Computed values

near-interface Si dangling bond backed by three C, SiO₂ on 4H-SiC(11-20), 0.8 Å into the 4H-SiC from interface 2, total charge +1, reaction: Si-H + H on an anion → bare Si + H2 by DFT (r2SCAN) (remark: one path at one site in one model; the H2 is bound to the site; the same calculation in HSE06 missed its lab check) => energy of the initial state relative to the neutral dangling bond alone, H2 in the gas and a hole at the valence edge of 4H-SiC -1.78 eV, energy of the transition state relative to the neutral dangling bond alone, H2 in the gas and a hole at the valence edge of 4H-SiC -0.83 eV, energy of the final state relative to the neutral dangling bond alone, H2 in the gas and a hole at the valence edge of 4H-SiC -0.97 eV